Calculations on the reaction O-[C3H9Si]* + Hf(NMe2)4 → O-Hf(NMe2)3* + [C3H9Si]NMe2 (Hf(NMe2)4 = tetrakis(dimethylamido)hafnium) at a full inhibitor layer of (dimethylamino)trimethylsilane (bound by SiMe3(NMe2) + H* → SiC3H9* + C2H7N; 3.1 per nm²) on hydroxylated monoclinic HfO2(-111), with 2.3 terminal OH and 2.3 bridging OH per nm² (1.31 nm² cell, gas at 10 Pa) with transition-state theory on HSE06-D3(BJ)//r2SCAN+rVV10 (remark: not checked against measurements; from a constrained structure, not a true saddle; the final products' energy is unknown; with estimated vibrations) yield a log10 of the net turnover frequency in s⁻¹ at 150 °C, neglecting competing reactions of -43.6, a log10 of the net turnover frequency in s⁻¹ at 250 °C, neglecting competing reactions of -36.9 and a log10 of the net turnover frequency in s⁻¹ at 350 °C, neglecting competing reactions of -32.4.

With transition-state theory on rev-vdW-DF2//r2SCAN+rVV10, we obtain for the reaction Cl* + MoO2Cl2 → MoO2Cl3* (bound by one of its O in the place of that Cl) on Cl(0.5 ML, fourfold hollow)/Cu(100) in a c(2×2) structure (surface cell area 1.01 nm², p = 10 Pa) (remark: this method missed its lab check on sticking probabilities; a higher saddle may lie on the way; the product can fall back, so it assumes a further step that takes 1 s; the product is barely a minimum; the saddle may be that of another motion; with estimated vibrations) a log10 of the net turnover frequency in s⁻¹ at 150 °C, neglecting competing reactions of -19.4, a log10 of the net turnover frequency in s⁻¹ at 250 °C, neglecting competing reactions of -18.1, a log10 of the net turnover frequency in s⁻¹ at 350 °C, neglecting competing reactions of -17.1 and a log10 of the net turnover frequency in s⁻¹ at 450 °C, neglecting competing reactions of -16.5.

Calculations on the reaction [C4H9S]* + TiBr4 → Br* + [C4H9S]TiBr3 at a full inhibitor layer of butanethiol (bound by BuSH → C4H9S* + ½ H2; 5.6 per nm²) on pristine TiN(100) (surface cell area 1.78 nm², p = 10 Pa) with transition-state theory on rev-vdW-DF2//r2SCAN+rVV10 (remark: not checked against measurements; a higher saddle may lie on the way; from a constrained structure, not a true saddle; other bonds change too; the reference layer relaxed to a lower form; the top may be a constrained point on the way into the layer; with estimated vibrations) yield a log10 of the net turnover frequency in s⁻¹ at 250 °C, neglecting competing reactions of -29.5, a log10 of the net turnover frequency in s⁻¹ at 400 °C, neglecting competing reactions of -23.2 and a log10 of the net turnover frequency in s⁻¹ at 550 °C, neglecting competing reactions of -19.1.

Calculations on the reaction O-H* + Hf(NMe2)4 → O-Hf(NMe2)3* + HNMe2 (Hf(NMe2)4 = tetrakis(dimethylamido)hafnium) at a full inhibitor layer of aniline (bound by aniline → C6H6N* + H*; 1.4 per nm²) on amorphous SiO₂ dried to 1.4 free OH per nm², with strained Si atoms exposed (surface cell area 1.45 nm², p = 10 Pa) with transition-state theory on optB88-vdW//r2SCAN+rVV10 (remark: not checked against measurements; from a constrained structure, not a true saddle; one patch of a glass that a learned potential made; the slab has a lower form; with estimated vibrations) yield a log10 of the net turnover frequency in s⁻¹ at 150 °C, neglecting competing reactions of 4.0, a log10 of the net turnover frequency in s⁻¹ at 250 °C, neglecting competing reactions of 4.1 and a log10 of the net turnover frequency in s⁻¹ at 350 °C, neglecting competing reactions of 4.0.